Calculated properties

Task: estimate the r2SCAN result for Gd on Hf's site in monoclinic HfO2 (space group P21/c).
Answer: Bader charge of the Gd atom (defect charge +1) 2.19 e and Bader charge of the Gd atom (defect charge -1) 2.19 e

Task: estimate the r2SCAN result for a Gd atom occupying a Sn lattice site in cassiterite (SnO2).
Answer: Bader charge of the Gd atom (defect charge -1) 2.24 e

Task: estimate the r2SCAN result for a Gd atom occupying a Ti lattice site in rutile TiO2 (space group P4_2/mnm).
Answer: Bader charge of the Gd atom (defect charge +1) 2.23 e and Bader charge of the Gd atom (defect charge -1) 2.20 e